First-principles data

Task: estimate the HISS result for interstitial H near the interface of Al2O3 on Al0.25Ga0.75N(0001) (0.9 Å into the Al0.25Ga0.75N from interface 2, the N face, (000-1), of Al0.25Ga0.75N against Al2O3, bonded to 1 N at charge +1, bonded to 2 Al at charge -1) (remark: one site in one model; one charge is only metastable; the H stays a proton, with its electrons on the stack's own atoms; the same calculation in HSE06 missed its lab check).
Answer: +1/0 CTL relative to the Al₀.₂₅Ga₀.₇₅N VBM 5.32 eV